DFT results

1. tetragonal CoCu2Al in P4mm, #99: EAM (force field) (remark: doubtful: it relaxed to a cell whose proportions differ from the given one's by over 8%) lowest optical phonon at the zone centre (negative if imaginary) 159.1 cm⁻¹
2. hexagonal WSi2, under biaxial strain of -2% in the (11-20) plane: HSE06 hybrid DFT calculated band gap 0.35 eV; vs measured: WSi2 (hexagonal, P6222): band gap 0.4 eV (film, from temperature dependence of resistivity, resistivity versus temperature)
3. R8 Ge: r2SCAN meta-GGA (remark: doubtful: it includes the strain energy of another functional's geometry) energy relative to the P43212 structure 4.98 meV/atom
4. trigonal In3B5N8 in P3m1, #156: PBE+D3(BJ) density of states within about 0.4 eV of the Fermi level 0.263 states/eV per atom
5. ZrNb2V3N6 in P3m1, -1% uniaxial strain along [0001]: RPBE density of states within about 0.4 eV of the Fermi level 0.434 states/eV per atom, energy relative to the unstrained cell 1.693 meV/atom, uniaxial stress, positive in tension -5.249 GPa
6. trigonal ordered MoS0.75Se0.75Te0.5 in P3m1, #156: GGA-PBE (remark: doubtful: the gap is so narrow that the bands may be inverted) hole mass (harmonic mean over directions) 0.934 m_e
7. Sc2InGaO6 in Cm: mBJ (remark: doubtful) mean electron mass 1.80 m_e
8. AlB4N3P2 in Cm: GGA-PBEsol density of states within about 0.2 eV of the Fermi level 0.149 states/eV per atom